DFT results

Within DFT-r2SCAN, WC-type VN is found to have a r2SCAN-calculated adhesion work W_adh at the interface with GaN(10−10) of 3.06 J m-2 and a r2SCAN adhesion-to-cohesion ratio on the (10−10) surface of GaN of 0.44.